| crystal | space group | system | functional | remark | result |
|---|---|---|---|---|---|
| H⁻ formation from gaseous AsH2(SH) by electron-induced ion-pair dissociation, leaving AsH(SH)⁺ | - | - | CCSD(T)//ωB97X-D3(BJ) | not checked against measurements | 0 K thermochemical threshold energy 10.18 eV |
| (0001) face of beta-Si3N4 carrying 6.0 NH2 and 6.0 NH groups per square nanometer | - | etch step (*N)2(*NH)Si(SH) + HF(g) + H2O(g) → (*N)2(*NH)SiF + H2O(g) + H2S(g) (HF replacing SH, with H2O as the proton's relay), A_cell = 1.50 nm² | transition-state theory on HSE06-D3(BJ)//r2SCAN+rVV10 with a CCSD(T) cluster correction | r2SCAN+rVV10 missed its lab check on barriers; a barrierless path may exist; a higher saddle may lie on the way; a lower adsorbed state, with the proton already passed, may exist | log₁₀[k(25 °C)/s⁻¹] for reaction from the adsorbed complex -17.8; log₁₀[k(250 °C)/s⁻¹] for reaction from the adsorbed complex -4.8; log₁₀[k(600 °C)/s⁻¹] for reaction from the adsorbed complex 2.1 |
| (2×1)-reconstructed Ge(100) surface with each dimer capped by one OH and one H and all OH on the same side of the row | - | band of the bend of OH bonded to Ge (mixed with the rock of CH3 bonded to N; one mode per cell) at the reacting site after the step O-H* + Hf(NMe2)4 → O-Hf(NMe2)3* + HNMe2, 1.3 nm² per periodic cell | PBEsol | not checked against measurements; the product may have lower forms; rough, from few k-points | IR intensity per cell summed over both in-plane directions 50 km/mol |
| gaseous HfCpF2⁻ | - | singlet, anion of: (cyclopentadienyl)difluorohafnium | B2GP-PLYP-D3(BJ)//ωB97X-D3(BJ) | - | singlet-to-triplet electronic energy change 0.68 eV |
| amorphous In-Ga-Zn oxide (In:Ga:Zn = 2:1:1) | - | O atom (bonded to 4 In at 2.08 to 2.60 Å), defect-free, quenched sample 7 | LAK on r2SCAN geometries | such values missed their lab check; a learned potential made the glass | C_Q(¹⁷O) 3.44 MHz |
| Ru(CO)2⁺ + CO dissociation channel of isolated Ru(CO)3⁺ | - | - | ωB97M-V//ωB97X-D3(BJ) | not checked against measurements; unsure, as CCSD(T) disagrees | dissociation energy (T = 0 K) 1.58 eV |
| amorphous ternary oxide containing indium and zinc in a mole ratio of 1 to 3 | - | O atom (bonded to 4 Zn; 3.64 Å from the defect) at interstitial H (charge -1; as a hydroxyl; nearest metals Zn at 2.2 Å, Zn at 2.4 Å, Zn at 2.4 Å, In at 2.6 Å and Zn at 2.7 Å) | LAK on r2SCAN geometries | such values missed their lab check; a learned potential made the glass; it may ionize in a larger cell; metals trap two of the electrons, and in HSE06 such forms are almost never as stable as charge +1; includes a lasting rearrangement of the glass | C_Q(¹⁷O) -1.68 MHz |
| GaF3(01-12) with one added GaF3 unit | - | reaction GaCl* + F* + SiCl4(g) → GaCl2* + SiFCl3(g) at the added Ga atom (originally bonded to 6 F), 2.01 nm² cell | r2SCAN+rVV10 | not checked against measurements | reaction energy for uptake of the ligand -0.68 eV |
| wurtzite GaN | P63mc | vacancy of Ga next to interstitial H, net spin 1 μB at charge -1 and 0 μB at charge -2 | HSE06 | - | trap level Et − Ev (−/2−) 1.74 eV; trap depth Ec − Et (−/2−) 1.48 eV |
| amorphous In-Ga-Zn oxide (In:Ga:Zn = 3:1:1) | - | O atom (bonded to 3 In and 1 Zn; 2.86 Å from the defect) at an O vacancy (charge +2; the missing O was bonded to 3 In and 1 Ga; nearest metals Ga at 2.1 Å, In at 2.5 Å, In at 2.5 Å, In at 2.7 Å and In at 3.3 Å) | HSE06 on r2SCAN geometries | such values missed their lab check; a learned potential made the glass | C_Q(¹⁷O) 2.21 MHz |
| adlayer of dmap on Cu(111) | - | 0.9 nm² cell, dmap: 1-dimethylamino-2-propoxide | rev-vdW-DF2 | not checked against measurements; the surface itself rearranges; at best metastable in rev-vdW-DF2; a forced packing, past saturation | ΔEf per adsorbate at θ = 5.5 nm⁻² (ref. CH4(g), H2O(g), NH3(g), H2(g)) 5.37 eV |
| first transition state for Si-N bond cleavage in the silicon nitride cluster model Si(NH2)2F-NHSiH3 by HF in water | - | 1 further explicit water, etchant at 1 mol/L, associative path; at this point: Si-F forms | B3LYP-D4/C-PCM | - | Si–N distance to the leaving group 1.688 angstrom; imaginary frequency (absolute value) 90 1/cm; length of the forming Si–F bond 2.788 angstrom; bond angle between the attacking and departing groups 82 deg |